Computed values

cyclo[CCH2CH2CHCHCH2CH2CH] adsorbed on Ir(111) precovered with 3.7 N per nm², 1.61 nm² cell by rev-vdW-DF2 → shortest bond from adsorbate C to surface Ir 2.06 Å, longest C-C bond length within the adsorbate 1.55 Å